[DFT (r2SCAN)] Al at the (101̄2)[12̄10] symmetric tilt boundary in hexagonal close-packed Ru, 1.46 solute atoms/nm² (remark: this method missed its lab check): most negative segregation energy among the sites, from the most stable site in bulk Ru (negative = attractive) = -0.59 eV